compound  system  method  remark  result
Si(100)-(2×1):H,NH$_2$ with one of each on every dimer and all NH$_2$ along the same edge of the row  C atom (bonded to 3 H and Ga; one of 3 alike) of intact adsorbed GaMe3, coverage 0.85 per nm²  r2SCAN ΔSCF on r2SCAN+rVV10 geometries  not checked against measurements  core-level C 1s binding-energy shift (relative to C bonded to 3 H and Ga in gaseous GaMe3) -2.20 eV; initial-state part of the C 1s shift (relative to C bonded to 3 H and Ga in gaseous GaMe3) -0.81 eV; final-state (screening) part of the C 1s shift (relative to C bonded to 3 H and Ga in gaseous GaMe3) -1.39 eV
hydroxylated anatase TiO2(001), with 4.7 terminal OH per nm²  C atom (in C7H11NTi; bonded to 3 H and N; one of 2 alike) of the adsorbed product of the step O-H* + O-Ti(C5H5)(NMe2)2* → (O)2Ti(C5H5)(NMe2)* + HNMe2 (earlier: TiCp(NMe2)3 binds at O-H and loses NMe2 as HNMe2), coverage 0.78 per nm²  r2SCAN ΔSCF on r2SCAN+rVV10 geometries  not checked against measurements; the real surface's full reconstruction is left out; the product may have lower forms  core-level C 1s binding-energy shift (relative to C bonded to 3 H and N in gaseous TiCp(NMe2)3) -0.07 eV; initial-state part of the C 1s shift (relative to C bonded to 3 H and N in gaseous TiCp(NMe2)3) 0.88 eV; final-state (screening) part of the C 1s shift (relative to C bonded to 3 H and N in gaseous TiCp(NMe2)3) -0.95 eV